First-principles data

CdTl<sub>2</sub>SnPo<sub>4</sub> (I-42m, No. 121) by r²SCAN+rVV10 shifted to the HSE06 gap -> refractive index at 589 nm (across c) 4.04, refractive index at 589 nm (along c) 4.06
Rb<sub>3</sub>AuO (rubidium auride oxide) (P6<sub>3</sub>/mmc, No. 194) by r²SCAN+rVV10 shifted to the HSE06 gap -> refractive index at 589 nm (across c) 2.45, refractive index at 589 nm (along c) 2.74
C<sub>10</sub>H<sub>10</sub>Cl<sub>5</sub>FeN<sub>2</sub> (Ama2, No. 40) by r²SCAN+rVV10 shifted to the HSE06 gap -> refractive index at 589 nm (along a) 2.04, refractive index at 589 nm (along b) 1.80, refractive index at 589 nm (along c) 1.99
C<sub>12</sub>H<sub>9</sub>BrClN<sub>3</sub>O<sub>4</sub> (P-1, No. 2) by r²SCAN+rVV10 shifted to the HSE06 gap -> refractive index at 589 nm (at 36° from b) 1.69, refractive index at 589 nm (at 39° from c) 1.93, refractive index at 589 nm (at 41° from a) 2.07
CaEu2TeO6 (R-3) by r²SCAN shifted to the HSE06 gap -> refractive index at 589 nm (across c) 2.50, refractive index at 589 nm (along c) 2.46
MoO<sub>3</sub> (molybdenum trioxide) (Cmcm, No. 63) by r²SCAN+rVV10 shifted to the HSE06 gap -> refractive index at 589 nm (along a) 4.08, refractive index at 589 nm (along b) 2.43, refractive index at 589 nm (along c) 3.39; vs experiment: MoO3 (Pnma): refractive index = 2.3
Cu<sub>10</sub>Zn<sub>2</sub>Sb<sub>4</sub>S<sub>13</sub> (I-42m, No. 121) by r²SCAN shifted to the HSE06 gap -> refractive index at 589 nm (across c) 3.50, refractive index at 589 nm (along c) 3.68
SbI<sub>3</sub>Br<sub>2</sub>Cl<sub>6</sub> (P-1, No. 2) by r²SCAN+rVV10 shifted to the HSE06 gap -> refractive index at 589 nm (at 32° from b) 1.87, refractive index at 589 nm (at 21° from c) 2.59, refractive index at 589 nm (at 30° from a) 2.74
TlTbW<sub>2</sub>O<sub>8</sub> (C2/c, No. 15) by r²SCAN shifted to the HSE06 gap -> refractive index at 589 nm (at 57° from a) 2.27, refractive index at 589 nm (at 16° from c) 2.29, refractive index at 589 nm (along b) 2.34
K<sub>6</sub>Pd<sub>3</sub>Br<sub>4</sub>Cl<sub>8</sub> (Amm2, No. 38) by r²SCAN+rVV10 shifted to the HSE06 gap -> refractive index at 589 nm (along a) 1.65, refractive index at 589 nm (along b) 1.89, refractive index at 589 nm (along c) 1.96
LiIr(SO<sub>4</sub>)<sub>2</sub> (C2/m, No. 12) by r²SCAN shifted to the HSE06 gap -> refractive index at 589 nm (at 42° from a) 1.81, refractive index at 589 nm (along b) 1.84, refractive index at 589 nm (at 44° from c) 1.84
BeSe (P63/mmc) by r²SCAN shifted to the HSE06 gap -> refractive index at 589 nm (across c) 3.35, refractive index at 589 nm (along c) 3.52